Simulation summary

## free-standing TiO2 in the rutile structure (P42/mnm, (001) slab, thickness = 5 cation layers), uncovered surfaces
r2SCAN+rVV10 results
remark: not checked against measurements
surface stress σs parallel to the 4.58 Å side of the cell (+ tensile, − compressive): 1.12 N/m
surface stress component perpendicular to the 4.58 Å axis (positive in tension): 1.12 N/m
absolute shear surface stress along the 4.58 Å lattice vector: 2.30 N/m